[r²SCAN+U shifted to the HSE06 gap] Sr12Co10O27 (P1): calculated absorption onset energy minus bandgap = 0.20 eV, direct absorption onset at α = 10 μm⁻¹ = 3.43 eV, α_dir(589 nm) = 0.00 per μm, η_max of an ideal 0.5 μm thick solar cell (direct transitions only) = 10.3 %